SrGaAlTe4 (strontium gallium aluminum telluride) [P4/nbm] by r2SCAN+D3(BJ)-ATM -> frequency of the lowest Γ-point optical mode (negative values denote imaginary frequencies) 42.65 cm⁻¹
NiPtF6 (nickel platinum fluoride) [R-3] by SevenNet-l3i5 (machine-learned potential) -> frequency of the lowest Γ-point optical mode (negative values denote imaginary frequencies) 130.4 cm⁻¹